DFT results

Calculations on rutile TiO2 with 2 Ga for Ti and 1 Mo for Ti in 16 formula units (lowest arrangement found, stress-free, space group Fmm2, the ideal rutile cell's axes a ≤ b, single domain at 0 K and fixed strain) with LDA (remark: the same calculation in r2SCAN+rVV10 missed its lab check; functionals disagree on whether it's polar; the cell is polar, so this may be a frozen ferroelectric's response; undoped rutile TiO2 comes out much too soft) yield a lowest principal static k-value of 154, a second-largest principal static dielectric constant of 217 and a largest principal component of the total (electronic + ionic) static dielectric tensor of 680.